Calculated properties

formula	symmetry	case	functional	result
NiV2S4	P-1	-	r²SCAN	unit cell dimension a 3.231 angstrom; lattice constant b 5.839 angstrom; c 6.283 angstrom
VOs	Pm-3m	-	PBEsol	DOS within ~0.4 eV of EF 1.236 states/eV per atom
LuAuIn	P31m	Ga_Au (next to 3 In and 6 Lu), 1 out of 9	HISS	DOS within ~0.4 eV of EF 0.278 states/eV per atom
TiPt2Ga	P63/mmc	(10-10) surface, 10.9 Å film	PET-OMat-S (machine-learned potential)	surface energy γ 1.95 J m-2